Simulation summary

[r2SCAN meta-GGA] ThZr2Ge2N (Pmmn): density = 8.70 g/cm³, energy relative to the most stable decomposition products = 107 meV/atom, cohesive energy = 6.12 eV/atom, DOS(EF) = 0.31 per eV per atom
[r2SCAN meta-GGA] ZrNiSi (F-43m): density = 6.08 g/cm³, energy relative to the most stable decomposition products = 60 meV/atom, cohesive energy = 5.88 eV/atom
[r2SCAN meta-GGA] NaSr3CrRu2ReO16 (P-4m2, #115): density = 4.22 g/cm³, energy relative to the most stable decomposition products = 33 meV/atom, cohesive energy = 5.15 eV/atom
[r2SCAN meta-GGA] magnesium bismuthate (P321, #150): density = 7.77 g/cm³, energy relative to the most stable decomposition products = 64 meV/atom, cohesive energy = 3.93 eV/atom
[revTPSS] Ti2ZnN (P-3m1): density = 5.66 g/cm³, DOS(EF) = 0.68 per eV per atom
[r2SCAN meta-GGA] CsSi21As3 (Cmmm, #65), spin polarization neglected: density = 2.81 g/cm³, cohesive energy = 4.36 eV/atom
[r2SCAN meta-GGA] Ni2PtIrO8 (Cmmm): density = 8.60 g/cm³, energy relative to the most stable decomposition products = 22 meV/atom, cohesive energy = 4.58 eV/atom, DOS(EF) = 0.22 per eV per atom
[r2SCAN meta-GGA] MgScO(BO3) (Pmc2_1, #26): density = 3.35 g/cm³, energy relative to the most stable decomposition products = 18 meV/atom, cohesive energy = 6.51 eV/atom [measured: MgScO(BO3) (warwickite, Pnma): density 3.325 g/cm³ (X-ray diffraction)]
[HSE06 hybrid DFT] Pd3Se (Cmcm, #63): density = 10.02 g/cm³, energy relative to the most stable decomposition products = 14 meV/atom
[r2SCAN+rVV10] V3Te2 (I4/mmm, #139): density = 6.83 g/cm³, energy relative to the most stable decomposition products = 247 meV/atom, cohesive energy = 4.22 eV/atom, DOS(EF) = 0.42 per eV per atom
[r2SCAN meta-GGA] Rb2CdO2 (C2/c, #15): density = 4.88 g/cm³, energy relative to the most stable decomposition products = 9 meV/atom, cohesive energy = 2.89 eV/atom
[r2SCAN+rVV10] KCdBrCl2 (Pnma, #62), spin polarization neglected: density = 3.68 g/cm³, cohesive energy = 2.92 eV/atom
[r2SCAN meta-GGA] SrCaMgSi2O7 (Cmm2, #35): density = 3.35 g/cm³, energy relative to the most stable decomposition products = 12 meV/atom, cohesive energy = 6.13 eV/atom
[r2SCAN meta-GGA] Hf9Al4C6 (C2/m, #12): density = 10.62 g/cm³, cohesive energy = 7.05 eV/atom, DOS(EF) = 0.178 per eV per atom
[r2SCAN+rVV10] elpasolite cesium sodium bismuth chloride: density = 3.78 g/cm³, energy relative to the most stable decomposition products = -12 meV/atom, cohesive energy = 3.25 eV/atom
[r2SCAN+rVV10] PtGe5As2 (P-1, #2): density = 7.29 g/cm³, energy relative to the most stable decomposition products = 80 meV/atom, cohesive energy = 4.21 eV/atom
[r2SCAN meta-GGA] Ti8CuC3N4 (P4332): density = 5.39 g/cm³, cohesive energy = 6.48 eV/atom, DOS(EF) = 0.334 per eV per atom
[r2SCAN+U+rVV10] copper(I) sulfate (I4_1/a, #88): density = 3.77 g/cm³ [measured: Cu2SO4 (Fddd): density 3.605 g/cm³]
[DFT (PBEsol)] Li2B4N5H (Pnma): density = 1.98 g/cm³
[r2SCAN meta-GGA] RbGa3O5 (Pmma, #51): density = 5.67 g/cm³, energy relative to the most stable decomposition products = 31 meV/atom, cohesive energy = 4.64 eV/atom
[r2SCAN meta-GGA] pyrite iridium ditelluride: density = 10.82 g/cm³, energy relative to the most stable decomposition products = 98 meV/atom, cohesive energy = 4.13 eV/atom, DOS(EF) = 0.78 per eV per atom [measured: IrTe2 (P-3m1): density 10.3 g/cm³ (X-ray density)]
[DFT (PBEsol)] La2OsO5 (I4/m, #87): density = 7.71 g/cm³
[DFT (PBEsol)] LaRu2Ge2 (I4/mmm, #139): density = 8.81 g/cm³, DOS(EF) = 0.42 per eV per atom
[r2SCAN meta-GGA] W9Al (P4/m, #83): density = 17.69 g/cm³, cohesive energy = 7.49 eV/atom, DOS(EF) = 0.562 per eV per atom
[r2SCAN+rVV10] Cu2HgSnTe4 (Pmn2_1, #31): density = 6.69 g/cm³, energy relative to the most stable decomposition products = 10 meV/atom, cohesive energy = 2.97 eV/atom, DOS(EF) = 0.00 per eV per atom [measured: Cu2HgSnTe4 (tetragonal, I-42m): density 6.7539 g/cm³ (calculated from lattice parameters, X-ray diffraction)]
[r2SCAN+U] Na11V4O16 (Pm): density = 2.49 g/cm³, energy relative to the most stable decomposition products = 56 meV/atom, DOS(EF) = 0.36 per eV per atom
[r2SCAN+rVV10] NaGeSi2As3 (Pnma, #62): density = 3.49 g/cm³, cohesive energy = 3.63 eV/atom
[r2SCAN+U] NiMn2TiO6 (R3): density = 5.17 g/cm³, energy relative to the most stable decomposition products = 86 meV/atom
[DFT (PBEsol)] Sc2SiSb (Cmcm, #63): density = 4.76 g/cm³, energy relative to the most stable decomposition products = 79 meV/atom, DOS(EF) = 0.35 per eV per atom
[r2SCAN meta-GGA] WMo2B3 (Cmcm): density = 10.95 g/cm³, energy relative to the most stable decomposition products = 12 meV/atom, cohesive energy = 6.77 eV/atom, DOS(EF) = 0.41 per eV per atom
[r2SCAN meta-GGA] CaCdHf2O6 (P2_1/m, #11): density = 8.00 g/cm³, energy relative to the most stable decomposition products = 6 meV/atom, cohesive energy = 6.50 eV/atom
[r2SCAN+rVV10] BaSc3Bi (I4/mmm): density = 5.18 g/cm³, energy relative to the most stable decomposition products = 60 meV/atom, cohesive energy = 3.95 eV/atom, DOS(EF) = 0.52 per eV per atom